DFT results

GaThZn3 [I4mm, no. 107] | r2SCAN meta-GGA | elongation of the equilibrium shape: 1 | flatness of the equilibrium shape: 1.05 | mean surface energy of the equilibrium shape: 1.395 J/m² | formation energy of a 5 nm particle: -0.242 eV per atom | sphericity of the equilibrium shape: 0.95
Ga2Mn2S5 [P-3m1, no. 164] | r2SCAN+rVV10 | elongation of the equilibrium shape: 1 | flatness of the equilibrium shape: 4.17 | share of the equilibrium shape on its main form of face: 70 % | mean surface energy of the equilibrium shape: 0.28 J/m² | formation energy of a 5 nm particle: -0.879 eV per atom | sphericity of the equilibrium shape: 0.64
NiTa2O6 [P-1] | r2SCAN+U (remark: with most of the surface rearranged) | elongation of the equilibrium shape: 1.169 | flatness of the equilibrium shape: 1.06 | share of the equilibrium shape on its main form of face: 18 % | mean surface energy of the equilibrium shape: 0.92 J/m² | formation energy of a 5 nm particle: -2.582 eV per atom | sphericity of the equilibrium shape: 0.92
Ac3N2 [R-3m, no. 166] | r2SCAN+D4 | elongation of the equilibrium shape: 1 | flatness of the equilibrium shape: 1.08 | formation energy of a 5 nm particle: -0.898 eV per atom | sphericity of the equilibrium shape: 0.95
As3Mn4Rh2 [Amm2, no. 38] | r2SCAN meta-GGA | elongation of the equilibrium shape: 1.09 | flatness of the equilibrium shape: 1.07 | mean surface energy of the equilibrium shape: 1.00 J/m² | formation energy of a 5 nm particle: -0.348 eV per atom | sphericity of the equilibrium shape: 0.92
La4O9Zn3 [Pnma, no. 62] | r2SCAN meta-GGA | elongation of the equilibrium shape: 1.053 | flatness of the equilibrium shape: 1.06 | share of the equilibrium shape on its main form of face: 28 % | mean surface energy of the equilibrium shape: 1.05 J/m² | formation energy of a 5 nm particle: -2.743 eV per atom | sphericity of the equilibrium shape: 0.94
zirconium silicon sulfide [P4/nmm, no. 129] | r2SCAN+rVV10 | elongation of the equilibrium shape: 1 | flatness of the equilibrium shape: 2.59 | share of the equilibrium shape on its main form of face: 54 % | mean surface energy of the equilibrium shape: 1.074 J/m² | formation energy of a 5 nm particle: -1.224 eV per atom | sphericity of the equilibrium shape: 0.79
CaMgAl [Imma] | r2SCAN+rVV10 | elongation of the equilibrium shape: 1.01 | flatness of the equilibrium shape: 1.06 | mean surface energy of the equilibrium shape: 0.932 J/m² | formation energy of a 5 nm particle: -0.041 eV per atom | sphericity of the equilibrium shape: 0.97
Ir4Ni5 [I4/mmm, no. 139] | r2SCAN meta-GGA | elongation of the equilibrium shape: 1 | flatness of the equilibrium shape: 1.03 | share of the equilibrium shape on its main form of face: 67 % | mean surface energy of the equilibrium shape: 2.32 J/m² | formation energy of a 5 nm particle: 0.247 eV per atom | sphericity of the equilibrium shape: 0.92
W2Zr [Fd-3m, no. 227] | r2SCAN meta-GGA | elongation of the equilibrium shape: 1 | flatness of the equilibrium shape: 1 | mean surface energy of the equilibrium shape: 3.16 J/m² | formation energy of a 5 nm particle: 0.312 eV per atom | sphericity of the equilibrium shape: 0.98
LaNb2O6 [C2/m, no. 12] | r2SCAN meta-GGA | elongation of the equilibrium shape: 1.33 | flatness of the equilibrium shape: 1.24 | share of the equilibrium shape on its main form of face: 31 % | mean surface energy of the equilibrium shape: 0.745 J/m² | formation energy of a 5 nm particle: -3.053 eV per atom
Fe5Ga3 [Fmm2, no. 42] | r2SCAN meta-GGA | elongation of the equilibrium shape: 1.05 | flatness of the equilibrium shape: 1.02 | share of the equilibrium shape on its main form of face: 34 % | mean surface energy of the equilibrium shape: 1.492 J/m² | formation energy of a 5 nm particle: 0.092 eV per atom | sphericity of the equilibrium shape: 0.92
As2CoZr3 [Pnma, no. 62] | r2SCAN meta-GGA | elongation of the equilibrium shape: 1.03 | flatness of the equilibrium shape: 1.05 | mean surface energy of the equilibrium shape: 1.61 J/m² | formation energy of a 5 nm particle: -0.744 eV per atom | sphericity of the equilibrium shape: 0.94
Ni2PdZr2 [P4/mbm, no. 127] | r2SCAN meta-GGA | elongation of the equilibrium shape: 1 | flatness of the equilibrium shape: 1.07 | mean surface energy of the equilibrium shape: 1.91 J/m² | formation energy of a 5 nm particle: -0.326 eV per atom | sphericity of the equilibrium shape: 0.96
monoclinic bismuth scandium oxide | r2SCAN+rVV10 | elongation of the equilibrium shape: 1.15 | flatness of the equilibrium shape: 1.06 | share of the equilibrium shape on its main form of face: 56 % | mean surface energy of the equilibrium shape: 1.093 J/m² | formation energy of a 5 nm particle: -2.487 eV per atom | sphericity of the equilibrium shape: 0.89
Sc2GeTe4 [C2/m] | r2SCAN+rVV10 | elongation of the equilibrium shape: 1.13 | flatness of the equilibrium shape: 1.9 | share of the equilibrium shape on its main form of face: 44 % | mean surface energy of the equilibrium shape: 0.38 J/m² | formation energy of a 5 nm particle: -0.896 eV per atom | sphericity of the equilibrium shape: 0.82
Mg2HgZnSe4 [I-42m] | r2SCAN+rVV10 | elongation of the equilibrium shape: 1 | flatness of the equilibrium shape: 1.01 | share of the equilibrium shape on its main form of face: 65 % | mean surface energy of the equilibrium shape: 0.52 J/m² | formation energy of a 5 nm particle: -0.868 eV per atom | sphericity of the equilibrium shape: 0.91
MgO5Sn2 [Cmcm, no. 63] | r2SCAN meta-GGA | elongation of the equilibrium shape: 1.04 | flatness of the equilibrium shape: 1.44 | share of the equilibrium shape on its main form of face: 52 % | mean surface energy of the equilibrium shape: 1.08 J/m² | formation energy of a 5 nm particle: -1.975 eV per atom | sphericity of the equilibrium shape: 0.872
wolframite-type indium orthotantalate | r2SCAN meta-GGA | elongation of the equilibrium shape: 1.35 | flatness of the equilibrium shape: 1.16 | share of the equilibrium shape on its main form of face: 34 % | mean surface energy of the equilibrium shape: 1.203 J/m² | formation energy of a 5 nm particle: -2.513 eV per atom | sphericity of the equilibrium shape: 0.91
TiTaN [P3m1] | r2SCAN meta-GGA | elongation of the equilibrium shape: 1.12 | flatness of the equilibrium shape: 1 | share of the equilibrium shape on its main form of face: 76.8 % | mean surface energy of the equilibrium shape: 2.40 J/m² | formation energy of a 5 nm particle: -1.004 eV per atom | sphericity of the equilibrium shape: 0.88
Cd2O6Rb2Te [C2/m, no. 12] | r2SCAN meta-GGA | elongation of the equilibrium shape: 1.22 | flatness of the equilibrium shape: 1.34 | share of the equilibrium shape on its main form of face: 35 % | mean surface energy of the equilibrium shape: 0.51 J/m² | formation energy of a 5 nm particle: -1.400 eV per atom | sphericity of the equilibrium shape: 0.884
In7GaP8 [F-43m] | r2SCAN+rVV10 | elongation of the equilibrium shape: 1 | flatness of the equilibrium shape: 1 | mean surface energy of the equilibrium shape: 0.87 J/m² | formation energy of a 5 nm particle: -0.185 eV per atom | sphericity of the equilibrium shape: 0.924
Mn5Fe [Cmmm] | r2SCAN meta-GGA | elongation of the equilibrium shape: 1.05 | flatness of the equilibrium shape: 1.02 | mean surface energy of the equilibrium shape: 1.93 J/m² | formation energy of a 5 nm particle: 0.239 eV per atom
AsS2Sc4 [Cmcm, no. 63] | r2SCAN meta-GGA | elongation of the equilibrium shape: 1.04 | flatness of the equilibrium shape: 1.05 | share of the equilibrium shape on its main form of face: 50 % | mean surface energy of the equilibrium shape: 0.978 J/m² | formation energy of a 5 nm particle: -1.519 eV per atom | sphericity of the equilibrium shape: 0.89
CNSc4 [P2/m, no. 10] | r2SCAN meta-GGA | elongation of the equilibrium shape: 1 | flatness of the equilibrium shape: 1.19 | mean surface energy of the equilibrium shape: 1.278 J/m² | formation energy of a 5 nm particle: -0.805 eV per atom | sphericity of the equilibrium shape: 0.87
ordered YSe0.5S0.5 [R3m, no. 160] | r2SCAN meta-GGA | elongation of the equilibrium shape: 1.11 | flatness of the equilibrium shape: 1 | share of the equilibrium shape on its main form of face: 44 % | mean surface energy of the equilibrium shape: 0.754 J/m² | formation energy of a 5 nm particle: -1.917 eV per atom | sphericity of the equilibrium shape: 0.89
Sr2GaTaO6 [I4/m] | r2SCAN meta-GGA | elongation of the equilibrium shape: 1 | flatness of the equilibrium shape: 1.01 | share of the equilibrium shape on its main form of face: 37 % | mean surface energy of the equilibrium shape: 1.36 J/m² | formation energy of a 5 nm particle: -2.920 eV per atom | sphericity of the equilibrium shape: 0.96
Hf10In3Sb3 [P-62m, no. 189] | r2SCAN+rVV10 | elongation of the equilibrium shape: 1 | flatness of the equilibrium shape: 1.023 | share of the equilibrium shape on its main form of face: 27 % | mean surface energy of the equilibrium shape: 1.80 J/m² | formation energy of a 5 nm particle: -0.128 eV per atom | sphericity of the equilibrium shape: 0.97
Tb3MgIn2 [P-3m1] | r2SCAN+rVV10 | elongation of the equilibrium shape: 1.01 | flatness of the equilibrium shape: 1 | share of the equilibrium shape on its main form of face: 36 % | mean surface energy of the equilibrium shape: 1.24 J/m² | sphericity of the equilibrium shape: 0.96
beta-distrontium silicate [P21/c, no. 14] | r2SCAN meta-GGA | elongation of the equilibrium shape: 1.02 | flatness of the equilibrium shape: 1.075 | share of the equilibrium shape on its main form of face: 19 % | mean surface energy of the equilibrium shape: 0.96 J/m² | formation energy of a 5 nm particle: -3.190 eV per atom | sphericity of the equilibrium shape: 0.94
In3Mg6Pd [P21/m, no. 11] | r2SCAN+rVV10 | elongation of the equilibrium shape: 1.02 | flatness of the equilibrium shape: 1.052 | share of the equilibrium shape on its main form of face: 34 % | mean surface energy of the equilibrium shape: 0.77 J/m² | formation energy of a 5 nm particle: -0.093 eV per atom | sphericity of the equilibrium shape: 0.93
Cr4InLiS8 [F-43m, no. 216] | r2SCAN meta-GGA | elongation of the equilibrium shape: 1 | flatness of the equilibrium shape: 1 | share of the equilibrium shape on its main form of face: 69 % | mean surface energy of the equilibrium shape: 0.63 J/m² | formation energy of a 5 nm particle: -1.001 eV per atom